VMnAl2 in P4/mmm, No. 123, under biaxial strain of +1.5% in the (001) plane; SevenNet-0 (machine-learned potential); total energy per atom referenced to zero strain 1.651 meV atom⁻¹; mean biaxial stress (tension positive) 1.125 GPa
pyrite-type palladium diselenide, +1% [010] uniaxial strain; PBEsol; total energy per atom referenced to zero strain 0.037 meV atom⁻¹; uniaxial stress (+ tensile, − compressive) 0.272 GPa
Y6ScInN8 in C2/m, No. 12, ε_biax = +2% in the (001) plane, all other strains zero; r²SCAN; total energy per atom referenced to zero strain 13.94 meV atom⁻¹; mean biaxial stress (tension positive) 7.919 GPa
BaMn2As2 in I4/mmm, -2% biaxial strain in the (100) plane; MACE-MPA-0 (machine-learned potential); total energy per atom referenced to zero strain 7.038 meV atom⁻¹; mean biaxial stress (tension positive) -2.831 GPa